{"formula": "HfSiO4", "sg": "I41/amd", "case": "Ag on Si's site", "xc": "DD-RSH-CAM", "E_ZPL (electron capture, initial charge -1) [eV]": 5.21, "structural relaxation energy after a defect of charge -1 captures an electron [eV]": 1.00, "average vibrational quantum for electron capture by a centre of charge -1 [meV]": 89, "S (Huang–Rhys, lower bound) for e⁻ capture at q = -1": 11.2, "classical CC-diagram barrier to nonradiative electron trapping by a defect of charge -1 [eV]": 4.45, "vertical emission energy for radiative electron capture by the -1 state [eV]": 4.21}
{"formula": "ordered In0.25Al0.75As", "sg": "P-43m", "case": "Ir substituting for In (IrIn), an ordered alloy", "xc": "r2SCAN with HSE06 band edges", "0–0 transition energy for hole capture starting from charge state -1 [eV]": 1.21, "E_rel (h⁺ capture at q = -1) [eV]": 0.19, "⟨ħω⟩ (h⁺ capture, initial q = -1) [meV]": 26, "lower bound on the HR factor for hole capture at charge -1": 7.3, "classical energy barrier for hole capture by multiphonon emission at charge -1 [eV]": 1.34, "emission linewidth at 300 K for hole capture by the -1 charge state [eV]": 0.24}
{"formula": "ordered Mg0.125Zn0.875Se", "sg": "F-43m", "case": "W interstitial (W_i), an ordered alloy", "xc": "r2SCAN with HSE06 band edges", "remark": "a lower state may be missing", "0–0 transition energy for hole capture starting from charge state +1 [eV]": 1.52, "E_rel (h⁺ capture at q = +1) [eV]": 0.28, "⟨ħω⟩ (h⁺ capture, initial q = +1) [meV]": 24, "lower bound on the HR factor for hole capture at charge +1": 11.7, "classical energy barrier for hole capture by multiphonon emission at charge +1 [eV]": 1.41, "emission linewidth at 300 K for hole capture by the +1 charge state [eV]": 0.29}
{"formula": "tausonite (SrTiO3)", "case": "Ce substituting for Sr (CeSr)", "xc": "DD-RSH-CAM", "remark": "not checked against measurements", "E_ZPL (electron capture, initial charge +2) [eV]": 2.42, "structural relaxation energy after a defect of charge +2 captures an electron [eV]": 1.36, "average vibrational quantum for electron capture by a centre of charge +2 [meV]": 61, "S (Huang–Rhys, lower bound) for e⁻ capture at q = +2": 22.4, "classical CC-diagram barrier to nonradiative electron trapping by a defect of charge +2 [eV]": 0.21, "vertical emission energy for radiative electron capture by the +2 state [eV]": 1.07}
{"formula": "ordered Mg0.75Cd0.25Te", "sg": "P-43m", "case": "Pb substituting for Mg (PbMg), an ordered alloy", "xc": "r2SCAN+rVV10 with HSE06 band edges", "E_ZPL (electron capture, initial charge +1) [eV]": 1.87, "structural relaxation energy after a defect of charge +1 captures an electron [eV]": 0.27, "average vibrational quantum for electron capture by a centre of charge +1 [meV]": 21, "S (Huang–Rhys, lower bound) for e⁻ capture at q = +1": 13.1, "classical CC-diagram barrier to nonradiative electron trapping by a defect of charge +1 [eV]": 2.37, "300 K emission peak width (FWHM) for capture of a CBM electron by the +1 charge state [eV]": 0.29}
{"formula": "trigonal YOF", "case": "Nb substituting for Y (NbY)", "xc": "HSE06 hybrid DFT", "0–0 transition energy for hole capture starting from charge state +1 [eV]": 3.79, "E_rel (h⁺ capture at q = +1) [eV]": 1.41, "⟨ħω⟩ (h⁺ capture, initial q = +1) [meV]": 70, "lower bound on the HR factor for hole capture at charge +1": 20.1, "classical energy barrier for hole capture by multiphonon emission at charge +1 [eV]": 1.01, "PL band maximum ħω_max for radiative capture of a VBM hole in charge state +1 [eV]": 2.39}
{"formula": "rhombohedral BaTiO3", "sg": "R3m", "case": "Mo interstitial (Mo_i)", "xc": "HSE06 hybrid DFT", "remark": "a lower state may be missing; an unsure finite-size correction; a charge may not be stable; the guest may have taken a host atom's site; this method missed its lab check on levels", "0–0 transition energy for hole capture starting from charge state +5 [eV]": 2.11, "E_rel (h⁺ capture at q = +5) [eV]": 0.88, "PL band maximum ħω_max for radiative capture of a VBM hole in charge state +5 [eV]": 1.24, "emission linewidth at 300 K for hole capture by the +5 charge state [eV]": 0.63}
{"formula": "ordered Mg0.5Zn0.5O", "sg": "Pmc21", "case": "Bi substituting for Zn (BiZn), an ordered alloy", "xc": "r2SCAN with HSE06 band edges", "remark": "an unsure finite-size correction", "E_ZPL (electron capture, initial charge +2) [eV]": 3.13, "structural relaxation energy after a defect of charge +2 captures an electron [eV]": 0.74, "average vibrational quantum for electron capture by a centre of charge +2 [meV]": 70, "S (Huang–Rhys, lower bound) for e⁻ capture at q = +2": 10.5, "classical CC-diagram barrier to nonradiative electron trapping by a defect of charge +2 [eV]": 1.94, "300 K emission peak width (FWHM) for capture of a CBM electron by the +2 charge state [eV]": 0.57}
{"formula": "tetragonal PbTiO3", "sg": "P4mm", "case": "Nb on Pb's site", "xc": "DD-RSH-CAM", "E_ZPL (electron capture, initial charge +3) [eV]": 1.99, "structural relaxation energy after a defect of charge +3 captures an electron [eV]": 0.86, "average vibrational quantum for electron capture by a centre of charge +3 [meV]": 75, "S (Huang–Rhys, lower bound) for e⁻ capture at q = +3": 11.4, "classical CC-diagram barrier to nonradiative electron trapping by a defect of charge +3 [eV]": 0.37, "vertical emission energy for radiative electron capture by the +3 state [eV]": 1.13}
{"formula": "ordered Sc0.125Al0.875N", "sg": "Cm", "case": "Pb substituting for Al (PbAl), an ordered alloy, on the 2a site with 4 N neighbours at a mean 1.91 Å", "xc": "DD-RSH-CAM", "remark": "this method missed its lab check on levels", "0–0 transition energy for hole capture starting from charge state 0 [eV]": 3.72, "E_rel (h⁺ capture at q = 0) [eV]": 0.95, "⟨ħω⟩ (h⁺ capture, initial q = 0) [meV]": 65, "lower bound on the HR factor for hole capture at charge 0": 14.6, "classical energy barrier for hole capture by multiphonon emission at charge 0 [eV]": 2.02, "PL band maximum ħω_max for radiative capture of a VBM hole in charge state 0 [eV]": 2.77}
{"formula": "ordered Mg0.5Zn0.5Se", "sg": "P-4m2", "case": "Ta substituting for Zn (TaZn), an ordered alloy", "xc": "HSE06 hybrid DFT", "E_ZPL (electron capture, initial charge +2) [eV]": 1.73, "structural relaxation energy after a defect of charge +2 captures an electron [eV]": 0.36, "average vibrational quantum for electron capture by a centre of charge +2 [meV]": 30, "S (Huang–Rhys, lower bound) for e⁻ capture at q = +2": 12.2, "classical CC-diagram barrier to nonradiative electron trapping by a defect of charge +2 [eV]": 1.29, "vertical emission energy for radiative electron capture by the +2 state [eV]": 1.37}
{"formula": "luzonite Ga3AlAs4", "sg": "P-43m", "case": "Nb on Al's site, an ordered alloy", "xc": "HSE06 hybrid DFT", "E_ZPL (electron capture, initial charge +1) [eV]": 1.29, "structural relaxation energy after a defect of charge +1 captures an electron [eV]": 0.12, "average vibrational quantum for electron capture by a centre of charge +1 [meV]": 27, "S (Huang–Rhys, lower bound) for e⁻ capture at q = +1": 4.4, "classical CC-diagram barrier to nonradiative electron trapping by a defect of charge +1 [eV]": 2.87, "vertical emission energy for radiative electron capture by the +1 state [eV]": 1.17}